First-principles data

[HISS] C dangling bond (backed by three Si, a C adatom over a second-layer C) with added Cl near the interface of SiO2 on the polar faces of 4H-SiC, depth 0.4 Å from interface 1 into amorphous SiO2, 4H-SiC Si face (0001) (remark: one site in one model; the site was built around H, so may be tight; a lower structure may be missing; not checked against measurements): passivation reaction energy referenced to Cl2 molecules, with the Fermi level at midgap of 4H-SiC (negative = exothermic) = -0.64 eV, HCl-based passivation reaction energy with 1/2 H2 by-product (negative if exothermic), Fermi energy at mid-gap of 4H-SiC = 0.38 eV